{"formula": "KCuTe", "sg": "P-6m2", "case": "neutral K interstitial, 24-atom cell, from the pure elements", "xc": "LDA", "remark": "doubtful: it includes the strain energy of another functional's geometry", "formation energy [eV]": 1.12}
{"formula": "ZrGe2O6", "sg": "No. 15", "case": "La at the Zr position, 1 of 4 replaced", "xc": "r2SCAN", "lattice constant a [Å]": 10.39, "lattice constant b [Å]": 9.396, "lattice constant c [Å]": 5.618, "mean distance from the doped site to its 6 nearest neighbours [Å]": 2.413, "change in volume per atom [%]": 1.399}
{"formula": "Pd4Cu3Al2(11-20) slab", "sg": "No. 164", "case": "t_film = 8.4 Å", "xc": "PET-OMat-S (machine-learned potential)", "surface energy [J/m2]": 1.41}
{"formula": "Pt8Zn4SiGe3", "sg": "No. 8", "xc": "MACE-MPA-0 (machine-learned potential)", "bulk modulus [GPa]": 100}
{"formula": "TaZn2", "sg": "No. 194", "case": "Li at the Zn position (6-fold site), 1 of 24 replaced", "xc": "r2SCAN", "substitution energy [eV]": 0.89}
{"formula": "Sc3Ta2NbC6", "sg": "No. 12", "xc": "HSEsol+SOC", "theoretical band gap [eV]": 0.00}
{"formula": "BaSrAg2Sb2Se6", "sg": "No. 6", "xc": "MS1", "volume [Å³/atom]": 27.8}
{"formula": "AgBiSF2(100) slab", "sg": "No. 63", "case": "t_film = 7.6 Å", "xc": "SG4", "ionization potential [eV]": 6.08}
{"formula": "TiSn7O16", "sg": "C2", "xc": "rigid-ion Morse (force field)", "volume [Å³/atom]": 11.7}
{"formula": "YLuCl2Br4", "sg": "No. 5", "xc": "PET-MAD-S 1.6+D3(BJ) (machine-learned potential)", "shear modulus (Hill average) [GPa]": 6.15, "Young's modulus (Hill average) [GPa]": 15.52, "highest zone-centre vibration of the computed cell [cm⁻¹]": 258.6, "energy of mixing from YClBr2 and LuClBr2 in the C2/m structure [meV/atom]": -2.969, "Poisson's ratio (Hill average)": 0.262}
{"formula": "YbNiAl(10-10) slab", "sg": "No. 189", "case": "t_film = 11.4 Å", "xc": "r2SCAN", "remark": "doubtful", "surface energy [J/m2]": 1.40}
{"formula": "RuRh4Al5", "sg": "P4/mmm", "case": "(101) surface, 8.7 Å film", "xc": "r²SCAN+SOC", "theoretical band gap [eV]": 0.00}
{"formula": "La2BiS", "sg": "R-3m", "case": "Sr substituting for La, 1 in 14", "xc": "BLYP", "density of states within about 0.4 eV of the Fermi level [states/eV per atom]": 0.470}
{"formula": "V2Si2O7", "sg": "No. 227", "case": "F at the O position (next to 4 V), 1 of 28 replaced", "xc": "r2SCAN", "substitution energy [eV]": 1.18}
{"formula": "PtNi3GeSi3", "sg": "No. 146", "case": "neutral Pt-site vacancy, 32-atom simulation cell, with respect to the elemental phases", "xc": "r²SCAN+SOC", "remark": "doubtful: it includes the strain energy of another functional's geometry", "formation energy [eV]": 0.80}
{"formula": "CdHg3ZnTe5", "sg": "Cm", "case": "neutral Hg vacancy (site 1 of 3), 30-atom cell, from the pure elements", "xc": "r²SCAN+SOC", "remark": "doubtful: it includes the strain energy of another functional's geometry", "formation energy [eV]": 1.39}
{"formula": "rock-salt cadmium oxide", "case": "Cu at the Cd position, 1 of 16 replaced", "xc": "optB86b-vdW", "remark": "doubtful: it includes the strain energy of another functional's geometry", "substitution energy [eV]": 1.89}
{"formula": "Mg3La4Zn", "sg": "P4/mmm", "case": "neutral La vacancy (14-fold site), 32-atom cell", "xc": "r²SCAN+D3(BJ)+SOC", "density of states within about 0.4 eV of the Fermi level [states/eV per atom]": 1.002}
{"formula": "Mg2Ag2In(100) slab", "sg": "No. 127", "case": "t_film = 3.8 Å", "xc": "HISS", "theoretical band gap [eV]": 0.00}
{"formula": "At (astatine)", "sg": "No. 64", "case": "nanosheet, 4-layer", "xc": "rVV10", "electron affinity [eV]": 5.22}
{"formula": "Bi2InFeO6", "sg": "R3", "xc": "PBEsol+DMFT", "largest lasting moment of a d shell in the paramagnet [μB]": 4.719, "largest instantaneous moment of a d shell [μB]": 4.745}
{"formula": "Au2SbTe", "sg": "No. 166", "xc": "HSE06", "density of states within about 0.2 eV of the Fermi level [states/eV per atom]": 0.476, "mean Fermi velocity [10⁵ m/s]": 9.652}
{"formula": "Li4SrAs2", "sg": "No. 166", "case": "Bi at the As position, 1 of 14 replaced", "xc": "HSE06", "remark": "doubtful: it includes the strain energy of another functional's geometry", "substitution energy [eV]": 0.96}
{"formula": "CaAl2O4 (monocalcium aluminate)", "sg": "No. 11", "case": "Ta at the Ca position, 1 of 4 replaced", "xc": "PBEsol", "substitution energy [eV]": 7.17}
{"formula": "HgTeSe2", "sg": "No. 12", "case": "neutral Te-site vacancy, 36-atom simulation cell, with respect to the elemental phases", "xc": "rVV10", "remark": "doubtful", "formation energy [eV]": 0.94}
{"formula": "CsRbVF2Br4", "sg": "No. 119", "xc": "PBEsol", "magnetic moment [μB/atom]": 0.11}
{"formula": "YZr2Zn9", "sg": "No. 12", "case": "Ta at the Zr position, 1 of 6 replaced", "xc": "HSE06", "substitution energy [eV]": 0.87}
{"formula": "La6AgAuO12", "sg": "No. 12", "xc": "HSE12", "remark": "doubtful: it includes the strain energy of another functional's geometry", "energy of mixing from La3AgO6 and La3AuO6 in the P2/m structure [meV/atom]": -0.137}
{"formula": "MoIr5(010) slab", "sg": "No. 12", "case": "t_film = 5.8 Å", "xc": "PBEsol", "surface energy [J/m2]": 3.50}
{"formula": "SrSnS2(100) slab", "sg": "No. 11", "case": "t_film = 8.4 Å", "xc": "SevenNet-l3i5 (machine-learned potential)", "surface energy [J/m2]": 0.37}
{"formula": "LiBaBi", "sg": "No. 129", "xc": "TASK", "hole mass (harmonic mean over directions) [m_e]": 0.268}
{"formula": "HfZrCSb", "sg": "No. 164", "case": "neutral Hf-site vacancy, 32-atom simulation cell, with respect to the elemental phases", "xc": "r²SCAN+SOC", "remark": "doubtful: it includes the strain energy of another functional's geometry", "formation energy [eV]": 3.63}